We ran Boltzmann transport with scattering in proportion to the density of states (r2SCAN's bands fitted to HSE06's, with spin-orbit coupling) on orthorhombic sodium phosphide [Pmmn, No. 59] (temperature: 600, bands: hse06, doping: 21) and found that its thermopower at 600 K for hole doping of 10²¹ cm⁻³ in the DOS scattering model is 131 μV/K.